Computed values

interstitial C near the interface of Al2O3 on 4H-SiC(0001), 1.0 Å into the amorphous Al2O3 from interface 1, the Si face, (0001), of 4H-SiC against Al2O3, bonded to 1 O + 1 Si at charge +2, bonded to 1 Al + 1 H + 1 O + 1 Si at charge -2; HISS (remark: one site in one model; shallow levels aren't counted; includes a wider rearrangement of the stack; the defect moves or rebonds away from this site); stable charge state at the VBM of 4H-SiC: 2 e; stable defect charge in the n-type limit (EF = E_CBM) of 4H-SiC: -2 e